Calculated properties

gas-phase EI fragmentation pathway Rh(PF₃)₄ + e⁻ → [Rh(PF₃)₃]⁺ + PF₃ + 2e⁻ | ωB97M-V//ωB97X-D3(BJ) (remark: not checked against measurements) | thermodynamic threshold (T = 0 K): 8.53 eV
the gas-phase dissociative electron attachment e⁻ + GeH2(GeH3) → GeH2 + GeH3⁻ | ωB97M-V//ωB97X-D3(BJ) (remark: not checked against measurements) | thermodynamic threshold (T = 0 K): 0.17 eV
the gas-phase dissociative electron attachment e⁻ + AsOCl2 → AsCl2⁻ + O | PBE0-D3(BJ)//ωB97X-D3(BJ) (remark: not checked against measurements; a ground state's spin is unsure) | thermodynamic threshold (T = 0 K): 1.59 eV
gas-phase negative ion formation via e⁻ + FeI₂ → FeI⁻ + I | ωB97M-V//ωB97X-D3(BJ) (remark: not checked against measurements) | thermodynamic threshold (T = 0 K): 1.51 eV
gas-phase dissociative ionization e⁻ + Zr(NH2)(NMe2)2 → Zr(NH2)(NMe2)⁺ + NMe2 + 2 e⁻ | PBE0-D3(BJ)//ωB97X-D3(BJ) (remark: not checked against measurements) | thermodynamic threshold (T = 0 K): 9.52 eV
electron-induced heterolytic cleavage CoF(CO)₂ → Co(CO)₂⁺ + F⁻ in the gas phase | r2SCAN-D4//ωB97X-D3(BJ) (remark: not checked against measurements) | thermodynamic threshold (T = 0 K): 8.76 eV
gas-phase dissociative electron attachment e⁻ + AlMe2(nPr) → AlMe(nPr)⁻ + CH3 | CCSD(T)//ωB97X-D3(BJ) (remark: not checked against measurements) | thermodynamic threshold (T = 0 K): 2.48 eV
gas-phase dissociative ionization e⁻ + AlMeI → AlMe⁺ + I + 2 e⁻ | ωB97M-V//ωB97X-D3(BJ) (remark: not checked against measurements) | thermodynamic threshold (T = 0 K): 9.71 eV